Calculated properties

Q: What does DFT (r2SCAN) give for VMo2CrN4 (P-6m2)?
A: The density of states within about 0.2 eV of the Fermi energy is 0.447 states/eV per atom.

Q: What does optB88-vdW give for LaSc (P4/mmm)?
A: The density of states within about 0.2 eV of the Fermi energy is 1.155 states/eV per atom and the mean carrier speed at the Fermi energy is 3.784 10⁵ m/s.

Q: What does MS2 give for HfAl (P-6m2) (-1% uniaxial strain along [1-100])?
A: The density of states within about 0.2 eV of the Fermi energy is 1.056 states/eV per atom and the mean carrier speed at the Fermi energy is 3.793 10⁵ m/s.

Task: estimate the DFT (PBE) result for intermetallic Ni3AgIn6 (P3m1, trigonal) (-1.2% isotropic strain within the (11-20) plane).
Answer: density of states within about 0.2 eV of the Fermi energy 0.255 states/eV per atom

Task: estimate the DFT (r2SCAN) result for the lead bismuth tantalum oxide Pb2BiTaO6 (P4/mmm, tetragonal) (at p = 3 GPa).
Answer: density of states within about 0.2 eV of the Fermi energy 0.176 states/eV per atom

Task: estimate the DFT (PBEsol) result for the iridium ruthenium silicide IrRu3Si4 (Pm, monoclinic).
Answer: density of states within about 0.2 eV of the Fermi energy 0.510 states/eV per atom

Task: estimate the DFT (PBEsol) result for the barium hafnium niobium oxide Ba2HfNbO6 (P4/mmm, tetragonal).
Answer: density of states within about 0.2 eV of the Fermi energy 0.217 states/eV per atom

Task: estimate the DFT (r2SCAN) result for intermetallic NiCu2Al6 (P-3m1, trigonal).
Answer: density of states within about 0.2 eV of the Fermi energy 0.314 states/eV per atom

Task: estimate the DFT (PBE) result for intermetallic CoMo (P-6m2, hexagonal).
Answer: density of states within about 0.2 eV of the Fermi energy 1.134 states/eV per atom, mean carrier speed at the Fermi energy 3.512 10⁵ m/s, spin polarisation in the vicinity of the Fermi level -17.24 % and largest local spin magnetic moment μ_spin 0.548 μ_B

Task: estimate the DFT (PBE) result for the silver vanadium oxide Ag4VO4 (I-4, tetragonal) (+1% equibiaxial strain in (100), other strain components zero) (remark: doubtful).
Answer: density of states within about 0.2 eV of the Fermi energy 0.195 states/eV per atom

Q: What does DFT (PBE) give for ordered Ta0.5Nb0.5N (Pmm2, orthorhombic) (-1% isotropic strain within the (010) plane) (remark: doubtful)?
A: The density of states within about 0.2 eV of the Fermi energy is 0.062 states/eV per atom.

Task: estimate the DFT (PBE) result for Ti2GaC MAX phase (+3.6% shear, axes [0001] and [11-20]).
Answer: density of states within about 0.2 eV of the Fermi energy 0.346 states/eV per atom, strain energy 5.783 meV per atom and τ_shear 3.688 GPa

Task: estimate the DFT (PBE) result for NiCu (P-6m2) (remark: doubtful).
Answer: density of states within about 0.2 eV of the Fermi energy 0.887 states/eV per atom

Q: What does rev-vdW-DF2 give for NbMoTe4 (P-6m2)?
A: The density of states within about 0.2 eV of the Fermi energy is 0.578 states/eV per atom.

Q: What does DFT (PBEsol) give for ordered Sn0.5Ge0.25Si0.25 (C222, orthorhombic)?
A: The density of states within about 0.2 eV of the Fermi energy is 0.419 states/eV per atom and the mean carrier speed at the Fermi energy is 11.02 10⁵ m/s.

Q: What does DFT (r2SCAN) give for intermetallic AgCu2In (F-43m, cubic) (at p = 4 GPa)?
A: The density of states within about 0.2 eV of the Fermi energy is 0.252 states/eV per atom and the mean carrier speed at the Fermi energy is 13.52 10⁵ m/s.

Task: estimate the optB88-vdW result for the chromium iron ruthenium nitride Cr2FeRuN (P4/mmm, tetragonal) (+2% equibiaxial strain in (110), other strain components zero).
Answer: density of states within about 0.2 eV of the Fermi energy 1.280 states/eV per atom

Task: estimate the DFT (r2SCAN) result for PdNiGeSi (Pmn2_1, orthorhombic) (+0.5% isotropic strain within the (100) plane).
Answer: density of states within about 0.2 eV of the Fermi energy 0.301 states/eV per atom, strain energy 0.161 meV per atom and mean in-plane normal stress in the tension-positive convention 0.541 GPa

Q: What does DFT (PBE) give for the mercury manganese silicide HgMnSi (F-43m, cubic) (using the AuMnSi cell parameters)?
A: The density of states within about 0.2 eV of the Fermi energy is 0.497 states/eV per atom, the mean carrier speed at the Fermi energy is 5.337 10⁵ m/s, the spin polarisation in the vicinity of the Fermi level is -41.84 % and the largest local spin magnetic moment μ_spin is 3.901 μ_B.

Q: What does DFT (r2SCAN) give for rock-salt TiN (Fm-3m) (-0.75% uniaxial strain along [110])?
A: The density of states within about 0.2 eV of the Fermi energy is 0.393 states/eV per atom and the mean carrier speed at the Fermi energy is 7.501 10⁵ m/s.

Task: estimate the DFT-LDA result for In6SbBi (P-6m2, hexagonal) (remark: doubtful).
Answer: density of states within about 0.2 eV of the Fermi energy 0.547 states/eV per atom

Task: estimate the DFT (PBE) result for V2B3 (Cmcm).
Answer: density of states within about 0.2 eV of the Fermi energy 0.405 states/eV per atom

Task: estimate the DFT (r2SCAN) result for MoNbSeTe3 (P3m1, trigonal) (using the MoVSeTe3 cell parameters).
Answer: density of states within about 0.2 eV of the Fermi energy 0.606 states/eV per atom

Task: estimate the rev-vdW-DF2 result for Ti2Si3C3Sn2 (R3m).
Answer: density of states within about 0.2 eV of the Fermi energy 0.591 states/eV per atom, spin polarisation in the vicinity of the Fermi level 11.69 % and largest local spin magnetic moment μ_spin 0.378 μ_B